With DD-PBE0 on HSE06 geometries, we obtain for the calcium-fluorine pair (Ca_Ga–F_i) in wurtzite gallium mononitride [P63mc, no. 186] (charge -1, spin 1/2, about C1 symmetry, nucleus: Ga with 4 N at 1.95 to 2.04 Å and 1 F at 2.00 Å, 2.04 Å from the atom with the most spin) a ⁶⁹Ga quadrupole coupling constant of 23.5 MHz and a spin density integrated over the atom's Voronoi cell of -0.005 electrons.